compound; space group; system; theory; remark; result
ordered GeS0.2Se0.2Te0.6(010); Cm; 8.2 Å film; DFT (PBE); -; electron affinity (EA) 4.03 eV
Mg3Sb2; P-3m1; neutral Cu interstitial, under -1.5% of biaxial strain in the (0001) plane, 45-atom cell, Mg-rich; PET-OMat-S (machine-learned potential); -; E_f 0.47 eV
Fe3Co2Ni; P4/mmm; neutral iron-on-nickel antisite, 24-atom cell; DFT (PBEsol); -; largest displacement of a host atom 0.023 Å
Ta2NbC3; P-3m1; Ti substituting for Nb, 1 in 4; DFT-LDA; doubtful: it includes the strain energy of another functional's geometry; energy of substitution -0.84 eV
FeCoB2(010); Amm2; 8.6 Å film; MACE-MPA-0 (machine-learned potential); -; surface energy σ 2.64 J/m2
GeSiCSn(11-20); P3m1; 7.4 Å film; RPBE; -; VBM depth below vacuum 4.46 eV
TiNbRu2(110); P4/mmm; 6.5 Å film; RPBE; -; average DOS within approximately ±0.2 eV of the Fermi level 0.775 states/eV per atom
Hf2CN; R-3m; neutral carbon-on-nitrogen antisite, 28-atom cell, from the pure elements; DFT (PBEsol); -; E_f 1.93 eV